Calculated properties

Compound, System, Method, Remark, "Closest palladium–oxygen distance, charge state +1 [Å]", "Pd off-site displacement, q = +1 [Å]", "Closest palladium–oxygen distance, charge state -1 [Å]", "Pd off-site displacement, q = -1 [Å]"
YAG (YAG), Pd replacing Y (Pd_Y), r²SCAN, this charge state isn't settled, 2.01, 0.57, 2.23, 0.41